First-principles data

Crystal & Symmetry & System & Method & Remark & ΔE$_f$ [eV] \\
\hline
In$_4$Ga$_3$P$_2$As$_5$ & R3m & neutral arsenic-site vacancy (site 1 of 5), 42-atom cell, μ$_i$ = μ$_i$(pure element) & GGA-PBEsol & - & 2.1 \\
AuZr4N3 & P6_3/mmc & neutral Zr vacancy (6-fold site), vs. pure elements, 48 atoms/cell & GGA-PBEsol & - & 4.2 \\
IrCo$_4$Al$_5$ & Cmmm & neutral aluminum-site vacancy (next to 4 Co and 4 Ir), 40-atom cell, μ$_i$ = μ$_i$(pure element) & r²SCAN & doubtful: it includes the strain energy of another functional's geometry & 2.7 \\
Cd$_4$HgZnS$_6$ & P3m1 & neutral lithium interstitial defect, 36-atom cell, μ$_i$ = μ$_i$(pure element) & GGA-PBEsol & - & -0.5 \\
In$_5$Ga$_3$TeSe$_7$ & P3m1 & neutral selenium-site vacancy (site 7 of 7), 48-atom cell, μ$_i$ = μ$_i$(pure element) & HSE06+D3(BJ) & doubtful: it includes the strain energy of another functional's geometry & 3.7 \\
heterogenite (HCoO$_2$) & R$\bar{3}$m & neutral cobalt-site vacancy, 64-atom cell, μ$_i$ = μ$_i$(pure element) & r²SCAN & doubtful: the cell's symmetry or starting geometry may have kept it from a lower structure & 4.9 \\
HgGaAlS$_3$Se & P1 & neutral selenium-on-mercury antisite, 35-atom cell, μ$_i$ = μ$_i$(pure element) & r²SCAN & - & 2.0 \\
Ru$_2$O$_5$ & C2/m & neutral oxygen-site vacancy (site 2 of 3), oxygen-rich, 28 atoms/cell & GGA-PBEsol & - & 2.9 \\
Ga$_4$P$_3$As & Cc & neutral gallium-on-phosphorus antisite (site 1 of 3), 32-atom cell, μ$_i$ = μ$_i$(pure element) & r2SCAN+D3(BJ) & doubtful & 2.3 \\
WCr$_2$BiO$_8$ & Cmmm & neutral tungsten-on-chromium antisite, 24-atom cell, μ$_i$ = μ$_i$(pure element) & GGA-PBEsol & - & -0.4 \\
In$_2$Ga$_3$As$_5$ & Cm & neutral indium-site vacancy, 30-atom cell, μ$_i$ = μ$_i$(pure element) & GGA-PBEsol & - & 3.0 \\
LiBa$_4$Ru$_3$O$_{12}$ & Im$\bar{3}$m & neutral oxygen-site vacancy (next to 1 Li and 1 Ru), 40-atom cell, μ$_i$ = μ$_i$(pure element) & MACE-MPA-0 (machine-learned potential) & not the ground state & 2.1 \\
La2Pd3Zn4Al & P-4m2 & neutral He interstitial, 30-atom cell, from the pure elements & PET-MAD-S 1.6 (machine-learned potential) & - & 2.1 \\
NbMn$_4$In & F$\bar{4}$3m & neutral indium-on-niobium antisite, 24-atom cell, μ$_i$ = μ$_i$(pure element) & HSE & doubtful: it includes the strain energy of another functional's geometry & 0.8 \\
LaTiSb$_2$ & P4/nmm & neutral lanthanum-site vacancy, 32-atom cell, μ$_i$ = μ$_i$(pure element) & HSE & doubtful: it includes the strain energy of another functional's geometry & 4.1 \\
In$_4$Al$_4$P$_7$As & Pm & neutral indium-site vacancy (site 3 of 4), 32-atom cell, μ$_i$ = μ$_i$(pure element) & PET-OMat-S (machine-learned potential) & - & 3.3 \\